compound, space group, system, theory, remark, IP [eV], measured
In2GaAl2P5(010), "Cm, #8", 4.0-Å-thick slab, PBE, -, 5.68, -
pyrite-type RuS2, Pa-3, "(001) surface, 5.6 Å film", PBEsol, -, 5.01, -
stishovite (SiO2), -, "(100)-oriented surface, 18.9-Å-thick slab", AM05, -, 8.40, SiO2 (amorphous): ionisation energy = 9.4 eV
BN, "P-6m2, #187", "two-dimensional structure, 4L", LDA, doubtful, 6.16, -
In2Te5, Cmc21, "sheet, 2 layers", PBEsol+D3, -, 4.88, -
In5P3Sb2, R3m, "(11-20) surface, 6.5 Å film", PBE, -, 4.95, -
AlCl3, "C2/m, #12", "two-dimensional structure, 3L", HSE06, -, 8.78, -
In3GaTe4(100), "I-42m, #121", 12.3-Å-thick slab, LDA, -, 4.83, -
BiInI2Br4, "P1, #1", "two-dimensional structure, 2L", r2SCAN, -, 6.97, -
Al3NPAs, P3m1, "(11-20) surface, 7.3 Å film", LAK, -, 5.55, -
InSbSTe2, "R3m, #160", "two-dimensional structure, 2L", MS2, doubtful, 5.89, -
ZrTiS4(010), "P21/m, #11", 5.5-Å-thick slab, PBEsol, -, 6.14, -
LaCuOS, P4/nmm, "(100) surface, 4.0 Å film", PBEsol+U+D3, -, 4.66, -
anatase TiO2(110), "I41/amd, #141", 6.7-Å-thick slab, HSE06, -, 7.50, "TiO2 (anatase, I41/amd): ionisation energy = 7.3 eV (valence band maximum relative to vacuum)"
theta-Al2O3, C2/m, "(100) surface, 11.5 Å film", PBEsol, -, 6.97, -
CsReN2F2(001), "C2/c, #15", 12.2-Å-thick slab, PBEsol, -, 5.14, -